First-principles data

Formula, Space group, Method, Result
Cs₄Rb₃AgF₈, C2/m, r²SCAN, ΔHf -2.6 eV per atom
Zr₂BSe, R3̄m, r²SCAN, electronic density of states at the Fermi level N(EF) 0.32 per eV per atom